Q: What does r2SCAN meta-GGA give for Ag3HgVO4 (No. 1)?
A: The formation energy is -1.18 eV/atom.

Task: estimate the r²SCANh result for LiSr2Al(CN2)4 (No. 50).
Answer: formation energy -0.77 eV/atom

Task: estimate the r2SCAN meta-GGA result for Ba2OsH6 (No. 225).
Answer: formation energy -0.65 eV/atom

Q: What does r²SCAN+rVV10 give for Rb5CuAs2 (No. 194)?
A: The formation energy is -0.42 eV/atom.